Simulation summary

Compound  Case  Functional  Remark  Hf 4f core-level binding-energy shift relative to the mean line inside the defect-free orthorhombic Hf0.5Zr0.5O2 [eV]
interface model of orthorhombic Hf0.5Zr0.5O2(100) on a-SiO2  Hf atom (bonded to 6 O at 1.94 to 2.56 Å; 2.5 Å from the defect's centre; 1.3 Å into the orthorhombic Hf0.5Zr0.5O2 from the interface) at an O vacancy (charge 0; 3.0 Å into the orthorhombic Hf0.5Zr0.5O2 from the interface) in a stack  HSE06 ΔSCF  atoms' shifts narrowly missed their lab check; one small model of the interface; the alloy is an ordered stand-in; the frozen core made Hf's shifts 21% too large in test molecules  -0.77